DFT results

| formula | symmetry | case | theory | remark | formation energy [eV] |
|---|---|---|---|---|---|
| AlWTa₂C₂ | #156 | neutral Al monovacancy (next to 6 Al, 3 Ta and 3 W), 48-atom cell, from the pure elements | r²SCAN+SOC | doubtful: it includes the strain energy of another functional's geometry | 1.91 |